Computed values

According to a learned potential, on slabs that it relaxed and DFT didn't, NaLi2Sr8Cu2Si4Cl5 [R-3m, #166] has an average surface energy of the equilibrium crystal shape from slabs relaxed with a machine-learned potential rather than DFT of 0.55 J m⁻², a surface area share of the dominant form in the equilibrium morphology (slabs relaxed by ML potential, not DFT) of 43 %, a flatness of the equilibrium crystal shape from slabs relaxed with a machine-learning potential rather than DFT of 1.84, an equilibrium morphology elongation (slabs optimised with an ML potential, not with DFT) of 1 and a sphericity of the equilibrium crystal shape from slabs relaxed with a machine-learning potential rather than DFT of 0.86.
According to a learned potential, on slabs that it relaxed and DFT didn't, NaZn3InTe5 [P213, #198] has an average surface energy of the equilibrium crystal shape from slabs relaxed with a machine-learned potential rather than DFT of 0.32 J m⁻², a surface area share of the dominant form in the equilibrium morphology (slabs relaxed by ML potential, not DFT) of 100 %, a flatness of the equilibrium crystal shape from slabs relaxed with a machine-learning potential rather than DFT of 1, an equilibrium morphology elongation (slabs optimised with an ML potential, not with DFT) of 1 and a sphericity of the equilibrium crystal shape from slabs relaxed with a machine-learning potential rather than DFT of 0.90.
At the a learned potential, on slabs that it relaxed and DFT didn't level, Be15Se17 [Cmm2, #35] shows an average surface energy of the equilibrium crystal shape from slabs relaxed with a machine-learned potential rather than DFT of 0.33 J m⁻², a surface area share of the dominant form in the equilibrium morphology (slabs relaxed by ML potential, not DFT) of 67 %, a flatness of the equilibrium crystal shape from slabs relaxed with a machine-learning potential rather than DFT of 4.21, an equilibrium morphology elongation (slabs optimised with an ML potential, not with DFT) of 1.09 and a sphericity of the equilibrium crystal shape from slabs relaxed with a machine-learning potential rather than DFT of 0.65.
According to a learned potential, on slabs that it relaxed and DFT didn't, NaAl3As2Te2 [P-4m2, #115] (face: (1 1 4)) has an average surface energy of the equilibrium crystal shape from slabs relaxed with a machine-learned potential rather than DFT of 0.45 J m⁻², a surface area share of the dominant form in the equilibrium morphology (slabs relaxed by ML potential, not DFT) of 55 %, a flatness of the equilibrium crystal shape from slabs relaxed with a machine-learning potential rather than DFT of 2.79, an equilibrium morphology elongation (slabs optimised with an ML potential, not with DFT) of 1, a sphericity of the equilibrium crystal shape from slabs relaxed with a machine-learning potential rather than DFT of 0.77 and an area fraction of {114} facets in the Wulff shape (MLIP-relaxed slabs, no DFT relaxation) of 13 %.
According to a learned potential, on slabs that it relaxed and DFT didn't, Ba3IrO6 [P21/c, #14] has an average surface energy of the equilibrium crystal shape from slabs relaxed with a machine-learned potential rather than DFT of 0.91 J m⁻², a surface area share of the dominant form in the equilibrium morphology (slabs relaxed by ML potential, not DFT) of 37 %, a flatness of the equilibrium crystal shape from slabs relaxed with a machine-learning potential rather than DFT of 1.11, an equilibrium morphology elongation (slabs optimised with an ML potential, not with DFT) of 1.05 and a sphericity of the equilibrium crystal shape from slabs relaxed with a machine-learning potential rather than DFT of 0.93.
At the a learned potential, on slabs that it relaxed and DFT didn't level, Eu2B2O5 [P-1, #2] shows an average surface energy of the equilibrium crystal shape from slabs relaxed with a machine-learned potential rather than DFT of 0.68 J m⁻², a surface area share of the dominant form in the equilibrium morphology (slabs relaxed by ML potential, not DFT) of 37 %, a flatness of the equilibrium crystal shape from slabs relaxed with a machine-learning potential rather than DFT of 1.45, an equilibrium morphology elongation (slabs optimised with an ML potential, not with DFT) of 1.13 and a sphericity of the equilibrium crystal shape from slabs relaxed with a machine-learning potential rather than DFT of 0.84.
According to a learned potential, on slabs that it relaxed and DFT didn't, TaO2F [P4/mmm] has an average surface energy of the equilibrium crystal shape from slabs relaxed with a machine-learned potential rather than DFT of 0.68 J m⁻², a surface area share of the dominant form in the equilibrium morphology (slabs relaxed by ML potential, not DFT) of 74 %, a flatness of the equilibrium crystal shape from slabs relaxed with a machine-learning potential rather than DFT of 1, an equilibrium morphology elongation (slabs optimised with an ML potential, not with DFT) of 1.81 and a sphericity of the equilibrium crystal shape from slabs relaxed with a machine-learning potential rather than DFT of 0.79.
At the a learned potential, on slabs that it relaxed and DFT didn't level, YAG (Y3Al5O12) shows an average surface energy of the equilibrium crystal shape from slabs relaxed with a machine-learned potential rather than DFT of 2.11 J m⁻², a surface area share of the dominant form in the equilibrium morphology (slabs relaxed by ML potential, not DFT) of 53 %, a flatness of the equilibrium crystal shape from slabs relaxed with a machine-learning potential rather than DFT of 1, an equilibrium morphology elongation (slabs optimised with an ML potential, not with DFT) of 1 and a sphericity of the equilibrium crystal shape from slabs relaxed with a machine-learning potential rather than DFT of 0.97.
According to a learned potential, on slabs that it relaxed and DFT didn't, CsRb3V4F12 [P63/mmc, #194] has an average surface energy of the equilibrium crystal shape from slabs relaxed with a machine-learned potential rather than DFT of 0.48 J m⁻², a surface area share of the dominant form in the equilibrium morphology (slabs relaxed by ML potential, not DFT) of 37 %, a flatness of the equilibrium crystal shape from slabs relaxed with a machine-learning potential rather than DFT of 1, an equilibrium morphology elongation (slabs optimised with an ML potential, not with DFT) of 2.33 and a sphericity of the equilibrium crystal shape from slabs relaxed with a machine-learning potential rather than DFT of 0.86.
At the a learned potential, on slabs that it relaxed and DFT didn't level, Bi2Si4O11 [P42/m, #84] shows an average surface energy of the equilibrium crystal shape from slabs relaxed with a machine-learned potential rather than DFT of 0.60 J m⁻², a surface area share of the dominant form in the equilibrium morphology (slabs relaxed by ML potential, not DFT) of 81 %, a flatness of the equilibrium crystal shape from slabs relaxed with a machine-learning potential rather than DFT of 1, an equilibrium morphology elongation (slabs optimised with an ML potential, not with DFT) of 2.48 and a sphericity of the equilibrium crystal shape from slabs relaxed with a machine-learning potential rather than DFT of 0.77.
According to a learned potential, on slabs that it relaxed and DFT didn't, Bi25BO40 [P23, #195] has an average surface energy of the equilibrium crystal shape from slabs relaxed with a machine-learned potential rather than DFT of 0.63 J m⁻², a surface area share of the dominant form in the equilibrium morphology (slabs relaxed by ML potential, not DFT) of 53 %, a flatness of the equilibrium crystal shape from slabs relaxed with a machine-learning potential rather than DFT of 1, an equilibrium morphology elongation (slabs optimised with an ML potential, not with DFT) of 1 and a sphericity of the equilibrium crystal shape from slabs relaxed with a machine-learning potential rather than DFT of 0.95.
According to a learned potential, on slabs that it relaxed and DFT didn't, Ti5C3N [R3m, #160] has an average surface energy of the equilibrium crystal shape from slabs relaxed with a machine-learned potential rather than DFT of 2.10 J m⁻², a surface area share of the dominant form in the equilibrium morphology (slabs relaxed by ML potential, not DFT) of 76 %, a flatness of the equilibrium crystal shape from slabs relaxed with a machine-learning potential rather than DFT of 1.15, an equilibrium morphology elongation (slabs optimised with an ML potential, not with DFT) of 1 and a sphericity of the equilibrium crystal shape from slabs relaxed with a machine-learning potential rather than DFT of 0.84.